{"compound": "4H-SiC", "space_group": "P63mc", "system": "interstitial H, in the lowest form on its migration path", "method": "r2SCAN", "remark": "a rival form or path lies close; not checked against measurements", "relaxation volume (charge -1, Fermi level at the valence band top) [Å³]": 2.6, "relaxation volume (charge -1, Fermi level at the conduction band bottom) [Å³]": 2.2}
{"compound": "gas-phase reaction Rh(C5Me5)(CO)2 → Rh(CO)2 + C5Me5", "method": "a collision-limit estimate on ωB97M(2)//PBE0-D3(BJ)", "remark": "not checked against measurements; far from the other functionals", "log10 of an upper bound on the high-pressure rate constant in s⁻¹ (200 °C)": -23.6, "log10 of an upper bound on the high-pressure rate constant in s⁻¹ (300 °C)": -15.8, "log10 of an upper bound on the high-pressure rate constant in s⁻¹ (400 °C)": -10.3}
{"compound": "α-AlF3", "system": "N in an interstitial position, chemical potentials referenced to the elemental phases", "method": "r²SCAN with HSE06 band edges", "remark": "a lower state may be missing; not checked against measurements", "formation energy with Fermi level in mid gap [eV]": 5.55, "most stable charge with Fermi level in mid gap [e]": 0.00}
{"compound": "zirconium nitride ZrN", "space_group": "Fm-3m", "system": "Al-for-Zr substitution", "method": "RPBE on r²SCAN geometries", "remark": "not checked against measurements", "solution energy (against bulk Al and bulk Zr) [eV]": 2.32}
{"compound": "Ir", "space_group": "Fm-3m", "system": "freestanding 1.78 nm (111) film, d = 8 ML, current parallel to [10-1], T = 300 K", "method": "PBEsol + non-self-consistent spin-orbit coupling on rescaled r²SCAN geometries", "remark": "not checked against measurements", "ballistic conductance per width [G₀/nm]": 37.7, "ballistic conductance per cross-sectional area [×10¹⁵ S/m²]": 1.65, "ratio to the bulk's ballistic conductance per area": 0.850, "ratio to the bulk's conductivity (at the same constant relaxation time)": 0.667}
{"compound": "bixbyite Dy2O3", "system": "As in an interstitial position", "method": "r2SCAN", "distance from the As atom to its nearest neighbour, O (charge +5) [Å]": 1.87, "distance from the As atom to its nearest neighbour, O (charge +3) [Å]": 1.81, "distance from the As atom to its nearest neighbour, O (charge -1) [Å]": 1.98, "distance from the As atom to its nearest neighbour, Dy (charge -3) [Å]": 2.52}
{"compound": "(-111)-oriented monoclinic ZrO2 after surface hydroxylation (4.5 × 10¹⁴ OH/cm² in bridging sites)", "system": "C atom (in C5HF6O2; bonded to 3 F and C; one of 2 alike) of reacted hexafluoroacetylacetone (enol) (split into C5HF6O2 (on Zr) and H (on O)), 0.75 nm⁻² coverage", "method": "HSE06 ΔSCF on r²SCAN+rVV10 geometries", "remark": "its lab check passed, but had no case like this; other products may be lower", "core-level C 1s binding energy (from the vacuum level of the adsorbate-free surface, calibrated to one measured line) [eV]": 297.76}
{"compound": "t-HfO2", "system": "H-for-O substitution, optimal growth conditions for doping, H at -0.71 eV and O at -5.52 eV on a chemical-potential scale where the pure elements are 0", "method": "r²SCAN with HSE06 band edges", "remark": "not checked against measurements", "formation energy with Fermi level at valence band top (charge +3) [eV]": -10.65, "formation energy with Fermi level at valence band top (charge +1) [eV]": -4.19, "formation energy with Fermi level in mid gap [eV]": -1.10}
{"compound": "reaction Mo(CH2CHCH2)Cp(CO)2(g) + 3 CH3CH(CH3)OH(g) → Mo(s) + 3 CH3C(CH3)O(g) + 8/3 CH3CHCH2(g) + 2 CO(g)", "method": "rev-vdW-DF2", "remark": "this method missed its lab check, putting depositions too far uphill", "electronic reaction energy [eV]": 2.76, "reaction free energy with each gas at 1 bar (200 °C) [eV]": -0.84, "reaction free energy with each gas at 1 bar (300 °C) [eV]": -1.52, "reaction free energy with each gas at 1 bar (400 °C) [eV]": -2.18}
{"compound": "heavily doped Si (Fd-3m) with Te substituting for 1.56% of the host atoms (7.7×10²⁰ cm⁻³)", "system": "periodically doped with neutral impurities, r2SCAN cell parameters from before doping, excluding SOC", "method": "TASK on r²SCAN geometries", "remark": "not checked against measurements", "dopant scattering potential for electrons (rms matrix element times cell volume, between states 0.58 Å⁻¹ apart and 0.04 eV from the band edge) [eV Å³]": 37}
{"compound": "atomic Cl adsorbed on GaN(10-10), with one F on each top Ga and one H on each top N", "system": "adsorbate density 1.01 nm^-2", "method": "r²SCAN+rVV10", "remark": "not checked against measurements", "adsorption energy (negative if bound) [eV]": -0.41, "adsorption energy (against half a free Cl2 molecule) [eV]": 0.90}
{"compound": "CuAu-I ordered In0.5Ga0.5As", "system": "Sn-for-In substitution, In and Ga in alternate (001) planes (the real alloy is mostly random), charge +1, atom: Ga with 4 As at 2.47 to 2.52 Å, 4.2 Å from the defect", "method": "r²SCAN ΔSCF", "remark": "such values missed their lab check, which had only other elements; one k-point can split like atoms by about 0.3 eV", "core-level Ga 2p binding-energy shift (relative to the perfect crystal) [eV]": 0.25, "initial-state part of the Ga 2p shift (relative to the perfect crystal) [eV]": 0.25, "final-state (screening) part of the Ga 2p shift (relative to the perfect crystal) [eV]": 0.00}
{"compound": "amorphous SiOCN network in which 11% of the atoms are hydrogen (simulation cell Si40O40N18C10H14)", "system": "reaction Si-N + HF → Si-F + H-N of one molecule with one Si-N bond, one site selected as typical, initial bond length 1.72 Å, attacked Si linked to 2 O and 2 N, leaving-group N to 3 Si at 122° and 127° to the bond being broken", "method": "rev-vdW-DF2 on r²SCAN+rVV10 geometries", "remark": "barely checked against measurements; the glass is a bond-switching model; probably about 0.2 eV too low, to judge by coupled cluster on molecules; the attacked bond doesn't fully break", "transition-state energy (relative to the free gas and the empty glass) [eV]": 0.89, "activation barrier (from the molecule's lowest state beside the bond) [eV]": 1.24}
{"compound": "gas-phase dissociation Si(OMe)3(OPh) → Si(OMe)2(OPh) + OCH3", "method": "B2GP-PLYP-D3(BJ)//ωB97X-D3(BJ)", "remark": "not checked against measurements", "bond dissociation energy at 0 K [eV]": 5.32}
{"compound": "oxygen vacancy (V_O) in amorphous indium gallium zinc oxide with In:Ga:Zn = 5:1:6", "system": "number of atoms: 162, sample index: 6", "method": "DD-PBE0 + transition-state theory with r²SCAN prefactors", "remark": "a learned potential made the glass; not checked against measurements", "log10 of the defect's diffusivity in cm²/s (at 100 °C, Fermi level at the conduction band minimum, with trapping at charge 0)": -15.8, "log10 of the defect's diffusivity in cm²/s (at 200 °C, Fermi level at the conduction band minimum, with trapping at charge 0)": -12.5, "log10 of the defect's diffusivity in cm²/s (at 300 °C, Fermi level at the conduction band minimum, with trapping at charge 0)": -10.3, "log10 of the defect's diffusivity in cm²/s (at 400 °C, Fermi level at the conduction band minimum, with trapping at charge 0)": -8.8}
{"compound": "Mo–O bond cleavage in MoO2(OH)-OMoO2OH (a cluster model of MoO3) by H2O2 in aqueous solution with the reagent's O–O bond left intact", "system": "3 extra explicit H2O, [etchant] = 1 M, incoming ligand coordinates to the metal first", "method": "r²SCAN-D4/SMD//B3LYP-D4", "remark": "this method missed its lab check; in ωB97M-V/SMD it lies below a neighboring minimum, so is no barrier from that side; includes the metal's uptake of water; the metal may hold too few waters; forms with a further bridge, which can be much lower, were left out", "Gibbs energy of the second transition state relative to the separated reactants (H transfer, 25 °C) [kJ/mol]": 5.5}